## 4H-SiC (P6_3mc), In_{Si} defect, 4H polytype, hexagonal (h) Si site, charge -1, no free-carrier scattering, 1e20 defects/cm³
r²SCAN + T-matrix and Boltzmann transport results
remark: this method missed its lab check on dopants that give free carriers
mean phonon-defect scattering rate from the mass change alone (2 THz): 0.87 ns⁻¹
mean phonon-defect scattering rate from the mass change alone (3 THz): 6.6 ns⁻¹
mean phonon-defect scattering rate from the mass change alone (4 THz): 45 ns⁻¹
mean phonon-defect scattering rate from the mass change alone (6 THz): 350 ns⁻¹
mean phonon-defect scattering rate from the mass change alone (8 THz): 81 ns⁻¹
mean phonon-defect scattering rate from the mass change alone (12 THz): 64 ns⁻¹

## gas-phase reaction TeCl(OSiMe3) → TeCl + OSiMe3
ωB97M(2)//PBE0-D3(BJ) results
remark: not checked against measurements; spin-orbit coupling is treated only roughly
bond dissociation enthalpy at 298 K: 285.9 kJ/mol

## elementary step CHCHO* + * → HCO* + CH* on Mo(110)
harmonic transition-state theory on rev-vdW-DF2 results
remark: this method missed its lab check on barriers
log10 of the forward rate constant in s⁻¹ (200 °C): 6.3
log10 of the forward rate constant in s⁻¹ (300 °C): 7.5
log10 of the forward rate constant in s⁻¹ (400 °C): 8.3
log10 of the backward rate constant in s⁻¹ (300 °C, per site at unit coverages): 1.6

## diamond cubic Si (Fd-3m), nearest-neighbor N_{Si}–Zn_{Si} pair, charge 0, spin 1/2, about Cs symmetry, nucleus: Si with 3 Si at 2.32 to 2.36 Å and 1 Zn at 2.48 Å, with the most spin, mean of 2 alike
HSE06 results
net spin on the atom (in its Voronoi cell): 0.183 electrons
net s spin on the atom (in its PAW sphere): 0.011 electrons
net p spin on the atom (in its PAW sphere): 0.074 electrons
net d spin on the atom (in its PAW sphere): 0.002 electrons

## Mo((CH3)3CN)(N(CH3)2)2 adsorbed on Si-terminated tetragonal MoSi2(112)
rev-vdW-DF2 results
shortest bond from adsorbate Mo to surface Si: 2.50 Å
shortest bond from adsorbate Mo to surface Mo: 3.30 Å
shortest bond from adsorbate N to surface Si: 1.83 Å
C-C bond length within the adsorbate: 1.54 Å
longest Mo-N bond length within the adsorbate: 2.36 Å
longest C-N bond length within the adsorbate: 1.48 Å

## bare Ir(111), Hf atom (in Cl3Hf; bonded to 3 Cl, and to 3 Ir of the surface) of the adsorbed product of the step HfCl4 → HfCl3* + Cl*, coverage 0.98 per nm²
PBEsol ΔSCF on r²SCAN+rVV10 geometries results
remark: its lab check passed, but had no case like this; its calibration, in a metal, may not carry over; the product may have lower forms; less sure for a transition metal in a compound
core-level Hf 4f7/2 binding energy (from the Fermi level, calibrated to one measured line): 15.40 eV

## a free-standing (0001) film of 10 cation layers cut from layered hexagonal (P63/mmc) GaN, indexed on a 3.3 × 3.3 × 4.7 Å cell, bare
r²SCAN+rVV10 results
remark: not checked against measurements
surface energy (mean of both faces): 0.64 J/m2
energy relative to the bulk wurtzite (P63mc) phase: 567.4 meV per cation
energy of the crystal that it was cut from relative to the bulk wurtzite (P63mc) phase: 491.3 meV per cation
magnitude of the difference between its faces' vacuum levels: 0.00 eV

## single Si vacancy in the near-interface region of SiO2 on (110)-oriented Si, 1.0 Å into the Si from interface 1, at a site bonded to 1 O + 3 Si
HSE06 results
remark: one site in one model
net spin moment (charge state -2): 0.00 μB
shortest distance across the vacancy, O-Si (charge state -2): 1.66 Å